Within the study of a defect (r2SCAN, along one configuration coordinate), substitutional W on the Cu site (W_Cu) in orthorhombic Cu₂GeTeS₂ [Imm2, orthorhombic] is found to have a Huang-Rhys factor of the defect of 85.7.

Within a search for surface states (r2SCAN), orthorhombic SnTi₃O₈ [Immm, orthorhombic] (remark: may differ on a face or cut of like energy) is found to have a computed combined extension of occupied and unoccupied surface states into the gap of 0.36 eV, a computed intrusion of filled surface bands into the bulk gap of 0.00 eV and a computed extent of unoccupied surface states into the band gap of 0.36 eV.

Within HSEsol, Ge38BiSb7I8 [R3] is found to have a V/N of 23.5 A^3/atom.

The (110) facet of L12 SnPt₃ was studied in r2SCAN+rVV10, where its electron work function equals 4.98 eV.

monoclinic MgBiS₂Br [C2/m, monoclinic] was studied in evGW0 from r2SCAN, where its E_g^dir (evGW₀) equals 3.70 eV.

tetragonal Cd₁₁Ba [I4₁/amd, tetragonal] was studied in r2SCAN meta-GGA, where its crystal density equals 8.09 g/cc, its E_compound − E_competing phases equals -10 meV atom⁻¹, its cohesive energy of the solid equals 1.35 eV per atom and its density of states at the Fermi energy equals 0.20 per eV per atom. Experimentally, it has a density of 8.15 g/cm³ (Cd11Ba type, X-ray density, X-ray diffraction).

kesterite ZnAg₂SiSe₄ was studied in r2SCAN+rVV10, where its lowest antisite pair formation energy equals 0.52 eV.

The (001) facet of tetragonal V₃Ti [P4/nmm, tetragonal] was studied in the study of adsorption in HSE06+D4 (starting from r2SCAN's structures), where its adsorption energy ΔE_H calculated with HSE06+D4 equals -1.02 eV.

wolframite-type MnMoO4 [P2/c] was studied in r2SCAN+U, where its OH adsorption free energy equals 1.21 eV, its overpotential for the oxygen evolution reaction (OER) equals 0.94 V and its Gibbs free energy change for converting adsorbed OH to adsorbed O equals 2.17 eV.

Within r2SCAN meta-GGA, the (101̄2) facet of hexagonal SnNi₅Pr [P6₃/mmc, hexagonal] is found to have an E_surf of 1.65 J/m2.

The (011̄2) facet of 3R-copper(I) aluminate was studied in HSE06, as a correction to r2SCAN+rVV10, where its ionisation potential at the HSE06 level equals 5.75 eV and its HSE06 electron affinity of the most stable surface equals 2.23 eV.

orthorhombic Zn₉Ni₄Y₁₁ [Cmmm, orthorhombic] was studied in r2SCAN meta-GGA, where its average formation energy E_f for a vacancy set equals 0.89 eV.

trigonal SrGeTeO₆ [P312, trigonal] was studied in HSE06, of the electrons alone, at long wavelengths, where its birefringence Δn equals 0.145 and its refractive index equals 1.759.

Within r2SCAN meta-GGA, SrIr3B2 [P6/mmm] is found to have a shear modulus of 138 GPa and a Young's modulus of elasticity of 347 GPa.

The (102) facet of tetragonal InZn₂CuS₄ [I4̄, tetragonal] was studied in r2SCAN meta-GGA, where its E_surf equals 0.56 J/m2.

Within HSE06 hybrid DFT, Ca2Al2O5 [Ima2] is found to have a net spin moment of 0.00 μB/atom.

monoclinic TiPr₇Cs₂₄O₂₄ [Cm, monoclinic] was studied in r2SCAN0, where its V/N equals 27.8 A^3/atom.

Within r2SCAN meta-GGA, trigonal ReCrSrO₆ [P312, trigonal] is found to have a crystal density of 5.78 g/cc, an E_compound − E_competing phases of 41 meV atom⁻¹ and a cohesive energy of the solid of 5.67 eV per atom.

Within HSE06 hybrid DFT, monoclinic Al₂Si₂O₇ [C2/c, monoclinic] is found to have a computed direct gap E_g^dir of 7.20 eV.

Within r2SCAN meta-GGA, cubic ordered AlSb₀.₁₂₅P₀.₈₇₅ [F4̄3m, cubic] is found to have a V/N of 21.5 A^3/atom.

Within r2SCAN meta-GGA, Ge2SiO6 [Ibam] is found to have a r2SCAN-calculated ε_inf of 2.49.

Within r2SCAN+rVV10, orthorhombic NiFe₄ [Fmmm, orthorhombic] is found to have a compression modulus of 187 GPa. Experiment gives Fe0.8Ni0.2 (alloy, ε (hcp), P63/mmc) a bulk modulus of 171.8 GPa (high-pressure phase, extrapolated to zero pressure, diamond-anvil XRD).

Li at an interstitial site (Liᵢ) in ecandrewsite (zinc metatitanate) was studied in the study of a defect (r2SCAN, against HSE06's band edges), where its defect formation energy (DFE) with E_F at the center of the band gap, under defect-favoring growth conditions equals 0.15 eV and its formation energy of the interstitial with the Fermi level at midgap, referenced to the pure element equals -1.92 eV.

Within r2SCAN+rVV10, orthorhombic AgCsCO₃ [Ibca, orthorhombic] is found to have a computed VBM–CBM gap of 2.86 eV.

Within r2SCAN+rVV10, N at an interstitial site (Nᵢ) in monoclinic CdHg₂Te₃ [Cc, monoclinic] is found to have a binding energy E_b of one inserted N atom of -3.33 eV, a volume change on inserting one N atom of 4.2 Å^3 and a change in the cell's net magnetic moment due to a single nitrogen interstitial of 1 μB.

Within r2SCAN meta-GGA, monoclinic CsC₂N₅ [C2/c, monoclinic] is found to have a computed VBM–CBM gap of 4.68 eV.

Within DD-RSH-CAM, rhombohedral Al₂CS [R3̄m, rhombohedral] is found to have a computed smallest vertical gap relative to the band gap E_g, both from DD-RSH-CAM of 0.70 eV.

The (211) surface of B2 TiCo [Pm-3m] was studied in r2SCAN meta-GGA, where its electron work function equals 3.67 eV.

orthorhombic AlCdCuTe₃ [C222₁, orthorhombic] was studied in derived from a search for surface states (r2SCAN) (remark: may differ on a face or cut of like energy), where its semi-local surface gap normalised to the bulk value, E_g,surf/E_g,bulk equals 100 %.

β-cobalt(II) orthosilicate was studied in r2SCAN+U, where its crystal density equals 5.03 g/cc and its E_compound − E_competing phases equals 23 meV atom⁻¹. Experimentally, it has a density of 5.044 g/cm³ (beta (modified spinel), from unit cell).

Within r2SCAN meta-GGA, the (112̄4) facet of hexagonal BiCuCa [P6₃/mmc, hexagonal] is found to have an E_surf of 0.66 J/m2.

Within G0W0@r2SCAN (with r2SCAN's spin-orbit coupling added), orthorhombic GaInS₃ [Cmc2₁, orthorhombic] is found to have a computed G0W0+SOC direct band gap of 3.17 eV and a computed difference between the direct and fundamental band gaps (G0W0+SOC) of 0.15 eV.